{"formula": "SnBi", "sg": "Fm-3m, no. 225", "xc": "r²SCAN+rVV10", "mass density [g cm⁻³]": 8.81, "formation energy with respect to competing phases [meV per atom]": 68, "cohesive energy (E_coh) [eV/atom]": 2.94, "D(E_F) [per eV per atom]": 0.45}
{"formula": "Ti7MnFe16Si8", "sg": "I4mm, no. 107", "xc": "DFT-r2SCAN", "mass density [g cm⁻³]": 6.98, "formation energy with respect to competing phases [meV per atom]": 70, "cohesive energy (E_coh) [eV/atom]": 5.05, "D(E_F) [per eV per atom]": 0.21}